Computed values

HSE gives BaSrMnTe3 (#62) a theoretical band gap of 2.1 eV. r2SCAN+U predicts that NiSeO4 (#15) has a mean Bader charge (Ni) of 1.42 e, a mean Bader charge (Se) of 2.96 e and a mean Bader charge (O) of -1.10 e. r2SCAN+rVV10 predicts that TlYIn2Cl6 (#14) has a formation energy of -1.7 eV/atom. r²SCAN predicts that ZrZn2Al5 (#139) has an electrons per atom (filled shells, Zr 4d) of 3.6, a band centre from the Fermi level (filled shells, Zr 4d) of -2.42 eV, an electrons per atom (filled shells, Zn 3d) of 9.9, a band centre from the Fermi level (filled shells, Zn 3d) of -8.03 eV, an electrons per atom (filled shells, Al 3p) of 2.3 and a band centre from the Fermi level (filled shells, Al 3p) of -4.04 eV. r²SCAN gives Sc2Pt9In (P4/mmm) a formation energy of -0.9 eV/atom. HSE gives Sr8Fe2Ru2O13 (C2/m) a theoretical band gap of 2.1 eV. r²SCAN gives Ag2TeSe3 (Immm) a colour CIELAB (L*) of 86, a colour CIELAB (a*) of -2, a colour CIELAB (b*) of 0.00 and a colour CIELAB (C*) of 2. r²SCAN gives Ta3Fe2Ru (#123) an absorption of a small sphere in water (400 to 700 nm) of 10 μm²/μm³ and an absorption of a small sphere in water (700 to 1350 nm) of 4.3 μm²/μm³. r2SCAN+rVV10 gives CH4N3Rb (Pnma) a theoretical band gap of 4.6 eV. r²SCAN gives CaY2GeC (P4/mmm) a mean Bader charge (Ca) of 1.32 e, a mean Bader charge (Y) of 1.66 e, a mean Bader charge (Ge) of -2.31 e and a mean Bader charge (C) of -2.34 e. r2SCAN+U gives Cu2NiMn3O8 (R-3m) a bulk modulus of 172 GPa. r²SCAN predicts that Ta4Ni5Sn5 (#82) has an electron density of states mass of 1.6 m_e, an effective density of conduction states at 300 K of 4.9e+19 per cm³, a distance to the next conduction band of 0.10 eV, a hole mass of 1.7 m_e, a hole density of states mass of 4.2 m_e and an effective density of valence states at 300 K of 2.1e+20 per cm³. r²SCAN predicts that Y2Cr2Ni15 (#166) has a mean Bader charge (Y) of 1.74 e, a mean Bader charge (Cr) of 0.67 e and a mean Bader charge (Ni) of -0.32 e. r²SCAN gives Zr3Zn (#223) a field gradient Vzz (Zr) of 13.3 ×10²¹ V/m², a field gradient's asymmetry (Zr) of 0.00, a quadrupole coupling size (Zr) of 56.8 MHz, a highest NQR line (Zr) of 17.0 MHz and a field gradient Vzz (Zn) of 0.00 ×10²¹ V/m². r²SCAN gives Sc3CrMn8 (#1) an elastic constant (C24) of -7.1 GPa, an elastic constant (C25) of -1.1 GPa, an elastic constant (C26) of 3.2 GPa, an elastic constant (C34) of 6.5 GPa, an elastic constant (C35) of 4.0 GPa and an elastic constant (C36) of -2.9 GPa. r2SCAN+rVV10 gives Ba2Ag4GeBi3 (#115) a colour CIELAB (L*) of 70, a colour CIELAB (a*) of -2, a colour CIELAB (b*) of -3 and a colour CIELAB (C*) of 4. r²SCAN predicts that MgTaN2 (#123) has a colour CIELAB (L*) of 80, a colour CIELAB (a*) of -2, a colour CIELAB (b*) of 60 and a colour CIELAB (C*) of 61. r²SCAN gives Ca7H12Cl2 (#174) a bulk modulus of 49 GPa. r2SCAN+rVV10 predicts that C12H13BrO3 (P21) has a field gradient Vzz (Br) of 73.0 ×10²¹ V/m², a field gradient's asymmetry (Br) of 0.09, a quadrupole coupling size (Br) of 545 MHz and a highest NQR line (Br) of 273 MHz. HSE gives CsKPuCl6 (#163) a theoretical band gap of 3.0 eV. r2SCAN+U predicts that K3Ag2NpCl9 (#164) has a volume of 30 Å³/atom. r2SCAN+U gives SrLaCuGaO5 (#8) an energy above hull of 9 meV/atom and a density of 5.97 g/cm³. r²SCAN predicts that Pd4InGa3 (R3) has an interband ε2 (0.5 eV) of 44, an interband ε2 (0.75 eV) of 42, an interband ε2 (1 eV) of 23, an interband ε2 (1.25 eV) of 20, an interband ε2 (1.5 eV) of 21 and an interband ε2 (2 eV) of 29. r²SCAN predicts that SrTaO3 (P4/mbm) has a bulk modulus of 187 GPa. r2SCAN+SOC gives YbCN2 (#62) a valence spin splitting of 0.00 meV, a valence spin splitting coefficient α of 0.00 eV Å, a conduction spin splitting of 0.00 meV and a conduction spin splitting coefficient α of 0.00 eV Å. r²SCAN predicts that Sr3Pt3Ge (#12) has a states at the Fermi level per eV per atom of its element (Sr 4d) of 0.28, a states at the Fermi level per eV per atom of its element (Pt 5d) of 0.20, a states at the Fermi level per eV per atom of its element (Ge 4s) of 0.054 and a states at the Fermi level per eV per atom of its element (Ge 4p) of 0.54. r²SCAN predicts that Hf2CrRh (#123) has a site moments (Hf) of -0.17 μB, a site moments (Cr) of 1.69 μB and a site moments (Rh) of -0.13 μB. r²SCAN gives InNbO4 (Cmcm) a mean Bader basin volume (In) of 11.6 Å³, a mean Bader basin volume (Nb) of 11.8 Å³ and a mean Bader basin volume (O) of 16.3 Å³. r²SCAN predicts that LaMg6Ge2 (#123) has a quadrupole coupling size (Ge) of 43.4 MHz and a highest NQR line (Ge) of 7.24 MHz. r²SCAN gives LaCo2SiC (Cmcm) an elastic constant (C44) of 57.2 GPa, an elastic constant (C55) of 104 GPa and an elastic constant (C66) of 81.2 GPa. r²SCAN predicts that LaRuCuGa2 (#129) (remark: metallic, and in good metals electrons carry most of the heat) has a bulk over shear modulus of 2.82, a longitudinal sound speed of 4.18 km/s, a transverse sound speed of 2.05 km/s, a mean sound speed of 2.30 km/s, a Debye temperature of 258 K and a minimum lattice thermal conductivity of 0.65 W/(m K). r²SCAN predicts that Sc5Zn24 (#217) has a nearest neighbours (Zn–Zn) of 2.43 Å and a nearest neighbours (Sc–Zn) of 2.78 Å.